| compound | case | functional | remark | result |
|---|---|---|---|---|
| w-AlN:B with B at 8.33% of cation sites | (0001)-oriented film at 0% biaxial strain, single Al44B4N48 special quasirandom structure | r²SCAN | not checked against measurements | ε_⊥^S (static, E ⊥ c) 8.18; static k value along c at fixed strain 9.65 |
| an NbOI2-type monolayer of NbOBr2 | at +1% biaxial strain, relaxed from a polar start | r2SCAN+rVV10 | this method missed its lab check | polar displacement of the metals along the metal-oxygen chain axis 0.147 Å |
| bare CoSi2(111), ending in a Si-Co-Si trilayer | C atom (bonded to H, 2 C and Hf; one of 5 alike) of intact adsorbed HfCp(NMe2)3, coverage 0.91 per nm² | RPBE ΔSCF on r2SCAN+rVV10 geometries | its lab check passed, but had no case like this; the hole is probably overscreened in this small cell; a charge-transfer final state, so the main line may lie higher | E_B(C 1s) (E_F = 0, calibrated to one experimental line) 285.14 eV |
| an isolated pair of neutral O and Ni atoms | lowest electronic state found, relative to the separate atoms | scalar-relativistic MP2 | not checked against measurements | V(r = 0.9 Å) 39.47 eV; V(r = 1 Å) 21.39 eV; V(r = 1.1 Å) 10.22 eV; V(r = 1.2 Å) 3.015 eV; V(r = 1.3 Å) -0.492 eV; V(r = 1.4 Å) -2.004 eV |
| hydroxylated monoclinic HfO2(-111), with 2.3 terminal OH and 2.3 bridging OH per nm² | reaction OH* + CF3COOH → O2CCF3* + H2O (surface group's replacement), 1.31 nm² cell | r2SCAN+rVV10 | the saddle covers only a later part of the step; the saddle may be that of another motion | R(H-O) in the transition-state geometry, new bond 1.02 Å; R(Hf-O) in the transition-state geometry, new bond 3.17 Å; TS bond length of the O–H bond that is cleaved 1.52 Å; TS bond length of the Hf–O bond that is cleaved 2.19 Å; lower bound on the magnitude of the imaginary frequency at the transition state 83 cm^-1 |
| polar Pca2₁ ZrO2 containing Al on 18.8% of cation sites together with compensating O-site vacancies on 4.69% of O sites | stress-free, one Zr26Al6O61 SQS, monodomain, 1 = long axis, 3 = polarization direction with fluorite as the nonpolar reference | LDA | not checked against measurements; the polar phase is strongly distorted; functionals disagree widely | piezoelectric tensor component e33 -0.60 C/m2 |
| Σ11 (77-1)/(-5-57)[1-10] asymmetric tilt grain boundary in diamond-cubic C | - | PBEsol | from thin grains and few k-points, so it can be tenths of an eV off; the two grains' band edges are offset, which narrows the gap; a lower structure may exist | calculated gap energy E_g 3.94 eV |
| bare, unpassivated (110) NiAl | Cl atom (bonded to Ga) of intact adsorbed GaCl3, surface concentration Γ = 1.08 nm⁻² | PBEsol ΔSCF on r2SCAN+rVV10 geometries | its lab check passed, but had no case like this; at best metastable, as a reacted form is lower | E_B(Cl 2p3/2) (E_F = 0, calibrated to one experimental line) 198.29 eV |
| amorphous SiO2 with 4.1 OH per nm² | reaction O-H* + MoCl5 → O-MoCl4* + HCl at a full inhibitor layer of HCOOH (bound by HCOOH + OH* → CHO2* + H2O; 4.1 per nm²), less one molecule per cell,, 1.45 nm² cell, gas at 10 Pa | transition-state theory on optB88-vdW//r2SCAN+rVV10 | not checked against measurements; one patch of a glass that a learned potential made; the slab has a lower form; with estimated vibrations | log10(net TOF / s⁻¹) at 250 °C, without competing reactions -7.4; log10(net TOF / s⁻¹) at 400 °C, without competing reactions -6.0; log10(net TOF / s⁻¹) at 550 °C, without competing reactions -5.1 |
| polar o-HfO2 co-doped on the cation sublattice with Gd (6.25%) and Ta (6.25%) | σ = 0, Hf28Gd2Ta2O64 SQS (one configuration), homogeneous P reversal through Pbcm, O anions traversing the metal planes | r²SCAN | not checked against measurements | ferroelectric switching energy barrier 169.7 meV per formula unit; ΔE(reversed − initial), same dopant site occupancy 0.6 meV per formula unit; half the switched polarization along c 69.2 μC/cm2 |
| TaCl5 on an AlN(0001) slab with NH2 on three out of four top Al atoms and NH3 on the others | undissociated, 1.00 molecules/nm² | r2SCAN+rVV10 | the slab has an unscreened polarization field | shortest Ta-N bond length between adsorbate and surface 3.05 Å; closest H···Cl hydrogen-bonding contact, surface N-H as donor 2.59 Å; maximum adsorption-induced Ta–Cl bond length change 0.064 Å |
| acid hydrolysis of the Si–N bond in the silicon nitride cluster model Si(OH)2F-NHSiH3 by H3O⁺ in aqueous solution | with 3 extra explicit water molecules and 1 M etchant, via an associative route | PBE0-D3(BJ)/SMD//B3LYP-D4 | this method missed its lab check | relative free energy of the product complex (PC) at 25 °C, with the sum of the isolated reactants set to zero -33.1 kJ mol⁻¹ |